Sn$_2$Cd$_2$S$_3$Te (Amm2, no. 38), on the lattice of Pb2Sn2S3Te
functional: rVV10
density of states within about 0.2 eV of the Fermi level: 0.170 states/eV per atom

CuHfSc$_2$ (P4/mmm, no. 123)
functional: PBEsol
density of states within about 0.2 eV of the Fermi level: 1.018 states/eV per atom
mean Fermi velocity: 2.798 10⁵ m/s
shear modulus (Hill average): 43.90 GPa
Young's modulus (Hill average): 112.7 GPa
elastic constant C11: 153.0 GPa
elastic constant C12: 44.59 GPa

SnCu$_6$Sb (Fm$\bar{3}$m, no. 225), on the lattice of Rh6SnSb
functional: PBEsol
density of states within about 0.2 eV of the Fermi level: 0.293 states/eV per atom

Li$_7$Co (I4/mmm, no. 139)
functional: PBEsol+SOC
density of states within about 0.2 eV of the Fermi level: 0.631 states/eV per atom
largest spin moment on one atom: 1.550 μB
largest orbital moment on one atom, in size: 0.188 μB

NbF$_4$ (I4/mmm, no. 139), +2% uniaxial strain along [100], other dimensions held
functional: HSE06
density of states within about 0.2 eV of the Fermi level: 0.252 states/eV per atom

FeSi2 (P4/mmm), -2% uniaxial strain along [001]
functional: r2SCAN
density of states within about 0.2 eV of the Fermi level: 0.378 states/eV per atom
mean Fermi velocity: 2.534 10⁵ m/s
energy relative to the unstrained cell: 7.165 meV/atom
uniaxial stress, positive in tension: -9.463 GPa

SnPb (R$\bar{3}$m, no. 166), -3% uniaxial strain along [1-100], other dimensions held
functional: SOGGA
density of states within about 0.2 eV of the Fermi level: 0.182 states/eV per atom

Pd$_5$Fe (P$\bar{6}$2m, no. 189)
functional: WC
density of states within about 0.2 eV of the Fermi level: 0.798 states/eV per atom
spin polarisation near the Fermi level: -44.10 %
largest spin moment on one atom: 3.355 μB

SnZrS$_2$Te$_2$ (P3m1, no. 156), +0.75% uniaxial strain along [11-20]
functional: r²SCAN+D3(BJ)
density of states within about 0.2 eV of the Fermi level: 0.154 states/eV per atom
energy relative to the unstrained cell: 0.300 meV/atom
uniaxial stress, positive in tension: 0.528 GPa

BaZn3Si (R3m)
functional: HSE06
density of states within about 0.2 eV of the Fermi level: 0.467 states/eV per atom

NiGaLa$_2$B$_2$N$_2$ (P$\bar{4}$m2, no. 115)
functional: SCAN
density of states within about 0.2 eV of the Fermi level: 0.309 states/eV per atom

Ni3CuSn2 (P6/mmm)
functional: LDA
density of states within about 0.2 eV of the Fermi level: 0.518 states/eV per atom